{"compound": "dissociative electron attachment to gas-phase TeO₃ yielding O⁻ and TeO₂", "method": "ωB97M-V//ωB97X-D3(BJ)", "remark": "not checked against measurements", "thermochemical reaction threshold ΔE(0 K) [eV]": 0.23}
{"compound": "O-atom loss on electron ionization of gaseous MoOF₄ (products: MoF₄⁺ + O + 2 e⁻)", "method": "ωB97M-V//ωB97X-D3(BJ)", "remark": "not checked against measurements; unsure, as CCSD(T) disagrees", "thermochemical reaction threshold ΔE(0 K) [eV]": 15.13}
{"compound": "gas-phase dissociative ionization e⁻ + Ru(allyl)I(CO)3 → Ru(allyl)(CO)3 + I⁺ + 2 e⁻", "method": "ωB97M-V//ωB97X-D3(BJ)", "remark": "not checked against measurements; includes a large, rough spin-orbit shift", "thermochemical reaction threshold ΔE(0 K) [eV]": 12.72}
{"compound": "gas-phase dissociative ionization e⁻ + Ga(vinyl) → Ga + C2H3⁺ + 2 e⁻", "method": "PBE0-D3(BJ)//ωB97X-D3(BJ)", "remark": "not checked against measurements", "thermochemical reaction threshold ΔE(0 K) [eV]": 11.66}